## AlH(Me-amd) adsorbed on Al/Ni-terminated NiAl(110), Me-amd: N,N'-dimethylacetamidinate
rev-vdW-DF2 results
minimum adsorbate–surface Al–Ni distance: 2.37 angstrom
shortest Al-Al bond length at the adsorbate/surface interface: 2.87 angstrom
minimum adsorbate–surface H–Ni distance: 1.57 angstrom
r(Al–N) within the adsorbate: 1.93 angstrom
longest C–N bond in the adsorbed species: 1.45 angstrom
r(Al–C) within the adsorbate: 2.35 angstrom